Calculated properties

AuInTe2 (P1) (-1.6% biaxial strain in the (001) plane) was studied in DFT-PBEsol (remark: without LO-TO splitting), where its highest zone-center phonon equals 184 cm-1.

Within DFT-PBEsol, In4Al2N3Sb3 (P3m1) (remark: without LO-TO splitting) is found to have a highest zone-center phonon of 674 cm-1.

Within DFT-PBEsol, BaMg2Sb2 (I4/mmm) (remark: without LO-TO splitting) is found to have a highest zone-center phonon of 261 cm-1.

Ti6Nb3NiPd2 (Cmmm) (+1.12% shear deformation between [100] and [001]) was studied in DFT-PBEsol (remark: without LO-TO splitting), where its highest zone-center phonon equals 272 cm-1.

TaPd2Cu (I4/mmm) was studied in DFT-HSE06 (remark: without LO-TO splitting), where its highest zone-center phonon equals 223 cm-1.

Ge3ScGaTe6 (R3m) was studied in r2SCAN+rVV10 (remark: without LO-TO splitting), where its highest zone-center phonon equals 251 cm-1.

AuMg4 (I4/mmm) was studied in DFT-PBEsol (remark: without LO-TO splitting), where its highest zone-center phonon equals 285 cm-1.

CaLaPt4 (F-43m) was studied in DFT-PBEsol (remark: without LO-TO splitting), where its highest zone-center phonon equals 217 cm-1.